formula, symmetry, theory, result
LiLaSn2, Cmcm, r²SCAN, "free-carrier plasma frequency 3.20 eV; Fermi-surface rms average of v_F 6.32 ×10⁵ m/s; λ × ρ_0 32.8 ×10⁻¹⁶ Ω m²; minimum plasma frequency 1.72 eV; ω_p,max 3.79 eV; ρλ product along the best axis 25.1 ×10⁻¹⁶ Ω m²"
Au4BiSb3, Pm-3m, r²SCAN, free-carrier plasma frequency 9.16 eV; Fermi-surface rms average of v_F 12.7 ×10⁵ m/s; λ × ρ_0 7.78 ×10⁻¹⁶ Ω m²
Sr2AgAu6Ga, C2/m, r²SCAN, "free-carrier plasma frequency 4.13 eV; Fermi-surface rms average of v_F 7.05 ×10⁵ m/s; λ × ρ_0 21.1 ×10⁻¹⁶ Ω m²; minimum plasma frequency 3.23 eV; ω_p,max 4.70 eV; ρλ product along the best axis 16.7 ×10⁻¹⁶ Ω m²"
Mg3Pd12Sb, P4/mmm, r²SCAN, "free-carrier plasma frequency 3.56 eV; Fermi-surface rms average of v_F 3.16 ×10⁵ m/s; λ × ρ_0 15.7 ×10⁻¹⁶ Ω m²; minimum plasma frequency 3.25 eV; ω_p,max 3.70 eV; ρλ product along the best axis 14.2 ×10⁻¹⁶ Ω m²"
Y3Ni11Ge4, P63/mmc, r²SCAN, "free-carrier plasma frequency 1.93 eV; Fermi-surface rms average of v_F 1.54 ×10⁵ m/s; λ × ρ_0 22.7 ×10⁻¹⁶ Ω m²; minimum plasma frequency 1.81 eV; ω_p,max 2.14 eV; ρλ product along the best axis 20.6 ×10⁻¹⁶ Ω m²"
Co2MnIn, P4/mmm, r²SCAN, "free-carrier plasma frequency 3.11 eV; Fermi-surface rms average of v_F 3.06 ×10⁵ m/s; λ × ρ_0 16.8 ×10⁻¹⁶ Ω m²; minimum plasma frequency 1.44 eV; ω_p,max 3.67 eV; ρλ product along the best axis 12.1 ×10⁻¹⁶ Ω m²"
Ba2Ca3Au4, P21/c, r²SCAN, "free-carrier plasma frequency 2.23 eV; Fermi-surface rms average of v_F 3.16 ×10⁵ m/s; λ × ρ_0 33.5 ×10⁻¹⁶ Ω m²; minimum plasma frequency 2.08 eV; ω_p,max 2.43 eV; ρλ product along the best axis 28.2 ×10⁻¹⁶ Ω m²"
Y3Rh2Ir, P-3m1, r²SCAN, "free-carrier plasma frequency 3.78 eV; Fermi-surface rms average of v_F 4.91 ×10⁵ m/s; λ × ρ_0 18.5 ×10⁻¹⁶ Ω m²; minimum plasma frequency 3.78 eV; ω_p,max 3.79 eV; ρλ product along the best axis 18.4 ×10⁻¹⁶ Ω m²"